1. MoCl5 adsorbed on Si(100)-(2×1), with one F on each dimer atom, coverage 0.85 per nm², intact: rev-vdW-DF2//r²SCAN+rVV10 (remark: not checked against measurements; at best metastable, as a reacted form is lower in r2SCAN+rVV10) adsorption energy (negative if bound) -0.53 eV
2. CH3CCH adsorbate on Al/Cu-terminated θ-phase CuAl2(101): optB88-vdW//rev-vdW-DF2 (remark: the same calculation in rev-vdW-DF2 missed its lab check) adsorption energy (negative if bound) -1.95 eV, formation energy (against CH4(g) and H2(g)) 2.82 eV
3. CH3OH adsorbed on F-precovered Ir(211) with 12.8 F atoms per nm², 1.09 nm² surface supercell: optB88-vdW//rev-vdW-DF2 (remark: the same calculation in rev-vdW-DF2 missed its lab check on clean surfaces) adsorption energy (negative if bound) -1.70 eV, change in adsorption energy from the clean surface (positive if weaker) -0.76 eV
4. Cl2 adsorbed on bare bixbyite In2O3(111), coverage 0.56 per nm², intact: r²SCAN+rVV10 (remark: not checked against measurements; at best metastable, as a reacted form is lower in r2SCAN+rVV10) adsorption energy (negative if bound) -0.67 eV